Computed values

When the reaction PF2O* → PF2* + O* on Mo(110) is calculated with r2SCAN+rVV10//rev-vdW-DF2 (remark: not checked against measurements), the reaction energy for separately adsorbed reactants and products is -0.84 eV.
When CH3CHC(ads) → CH2CHC(ads) + H(ads) on the Ru(10-11) surface is calculated with rev-vdW-DF2 (remark: not checked against measurements), the reaction energy for separately adsorbed reactants and products is -0.44 eV.